DFT results

We ran HSE06 on r²SCAN geometries on an O atom (bonded to 3 In and 1 Zn; 3.95 Å from the defect) at an O vacancy holding two H (charge +2; as one H on metal and a hydroxyl; the missing O was bonded to 4 In; nearest metals In at 2.1 Å, In at 2.3 Å, In at 2.3 Å, In at 2.7 Å and Zn at 3.7 Å) in non-crystalline In-Zn oxide of metal composition In:Zn = 2:1 (remark: such values missed their lab check; a learned potential made the glass) and found that its ¹⁷O quadrupolar coupling constant C_Q is 3.31 MHz.
When an O atom (bonded to 2 Ga and 1 Zn; 3.95 Å from the defect) at interstitial H (charge -1; as a hydroxyl; nearest metals Zn at 2.4 Å, Ga at 2.5 Å, Ga at 2.6 Å, Zn at 2.7 Å and Ga at 3.0 Å) in non-crystalline Ga-Zn oxide of metal composition Ga:Zn = 1:1 is calculated with LAK on r²SCAN geometries (remark: such values missed their lab check; a learned potential made the glass; metals trap two of the electrons; includes a lasting rearrangement of the glass), the ¹⁷O quadrupolar coupling constant C_Q is -5.32 MHz.
When an O atom (bonded to 3 In and 2 Zn at 2.18 to 2.34 Å) in amorphous 4:1:1 indium-gallium-zinc oxide (non-defective cell, melt-quench realization 6) is calculated with DFT-r2SCAN (remark: such values missed their lab check; a learned potential made the glass; the sign means little, as η is near 1), the ¹⁷O quadrupolar coupling constant C_Q is -2.26 MHz and the asymmetry ηQ of the quadrupole coupling tensor is 0.91.
We ran LAK on r²SCAN geometries on an O atom (bonded to 2 Ga and 1 Zn; to 2 Ga without the defect; 2.48 Å from the defect) at an O vacancy with one H 4.2 Å away (charge -1; as H on metal; the missing O was bonded to 2 In and 2 Ga; the metals nearest to the vacant site are In at 1.6 Å, Zn at 1.8 Å, Ga at 1.9 Å, Ga at 3.1 Å and Ga at 3.6 Å) in amorphous In-Ga-Zn oxide (In:Ga:Zn = 2:3:1) (remark: such values missed their lab check; a learned potential made the glass; it may ionize in a larger cell; metals trap two of the electrons, and in HSE06 such forms are almost never as stable as charge +1) and found that its ¹⁷O quadrupolar coupling constant C_Q is 4.69 MHz.
We ran HSE06 on r²SCAN geometries on an O atom (bonded to 3 Ga; 3.14 Å from the defect) at interstitial H (charge +1; as a hydroxyl; nearest metals Ga at 2.3 Å, Zn at 2.4 Å, Ga at 2.5 Å, Ga at 2.5 Å and Zn at 2.6 Å) in amorphous Ga-Zn oxide (Ga:Zn = 2:1) (remark: such values missed their lab check; a learned potential made the glass) and found that its ¹⁷O quadrupolar coupling constant C_Q is 5.68 MHz.
We ran HSE06 on r²SCAN geometries on an O atom (bonded to 3 Ga; 3.51 Å from the defect) at an O vacancy with one H 2.1 Å away (charge -1; as H on metal; the missing O was bonded to 3 Ga; the metals nearest to the vacant site are Ga at 1.4 Å, Ga at 1.6 Å, Ga at 2.2 Å, Ga at 3.2 Å and Ga at 3.6 Å) in amorphous Ga2O3 (remark: such values missed their lab check; a learned potential made the glass; metals trap two of the electrons) and found that its ¹⁷O quadrupolar coupling constant C_Q is 5.01 MHz.
We ran DFT-r2SCAN on an O atom (bonded to 3 Ga at 1.82 to 1.95 Å) in non-crystalline In-Ga oxide of metal composition In:Ga = 1:2 (non-defective cell, melt-quench realization 7) (remark: such values missed their lab check; a learned potential made the glass) and found that its ¹⁷O quadrupolar coupling constant C_Q is 5.43 MHz and its asymmetry ηQ of the quadrupole coupling tensor is 0.43.
When an O atom (bonded to 3 Ga; 3.28 Å from the defect) at interstitial H (charge -1; as a hydroxyl; nearest metals Zn at 2.3 Å, Ga at 2.3 Å, Ga at 2.4 Å, Ga at 2.7 Å and Ga at 3.0 Å) in non-crystalline Ga-Zn oxide of metal composition Ga:Zn = 5:1 is calculated with HSE06 on r²SCAN geometries (remark: such values missed their lab check; a learned potential made the glass; metals trap two of the electrons; includes a lasting rearrangement of the glass), the ¹⁷O quadrupolar coupling constant C_Q is 5.77 MHz.
When an O atom (bonded to 3 In and 1 Ga at 1.82 to 2.52 Å) in amorphous 3:2:1 indium-gallium-zinc oxide (non-defective cell, melt-quench realization 4) is calculated with DFT-r2SCAN (remark: such values missed their lab check; a learned potential made the glass), the ¹⁷O quadrupolar coupling constant C_Q is 3.58 MHz and the asymmetry ηQ of the quadrupole coupling tensor is 0.79.
When an O atom (bonded to 1 In, 1 Ga and 1 Zn; 2.95 Å from the defect) at interstitial H (charge -1; as H on metal; nearest metals In at 1.9 Å, In at 2.1 Å, Ga at 2.8 Å, In at 3.0 Å and Ga at 3.0 Å) in amorphous 1:4:1 indium-gallium-zinc oxide is calculated with DFT-r2SCAN (remark: such values missed their lab check; a learned potential made the glass; usually not the lowest form at this charge), the ¹⁷O quadrupolar coupling constant C_Q is 5.66 MHz and the asymmetry ηQ of the quadrupole coupling tensor is 0.34.
We ran LAK on r²SCAN geometries on an O atom (bonded to 2 In and 1 Zn; to 2 In and 2 Zn without the defect; 3.19 Å from the defect) at an O vacancy (charge +2; the missing O was bonded to 2 In and 2 Zn; nearest metals Zn at 2.1 Å, In at 2.2 Å, In at 2.4 Å, Zn at 3.1 Å and In at 3.8 Å) in amorphous 3:1:1 indium-gallium-zinc oxide (remark: such values missed their lab check; a learned potential made the glass) and found that its ¹⁷O quadrupolar coupling constant C_Q is 3.76 MHz.
When an O atom (neighbours Ga at 1.91 Å (which has 4 O), Ga at 1.95 Å (4 O), Ga at 2.05 Å (5 O), Ga at 2.23 Å (5 O); 2.84 Å from the defect) at an O vacancy with one H 2.1 Å away (charge -1; as H on metal; the missing O was bonded to 3 Ga; the metals nearest to the vacant site are Ga at 1.7 Å, In at 1.7 Å, Ga at 2.7 Å, Ga at 3.3 Å and Ga at 3.4 Å) in non-crystalline In-Ga oxide of metal composition In:Ga = 1:1 is calculated with LAK on r²SCAN geometries (remark: such values missed their lab check; a learned potential made the glass; metals trap two of the electrons, and in HSE06 such forms are almost never as stable as charge +1; includes a lasting rearrangement of the glass), the ¹⁷O quadrupolar coupling constant C_Q is 3.41 MHz and the asymmetry ηQ of the quadrupole coupling tensor is 0.65.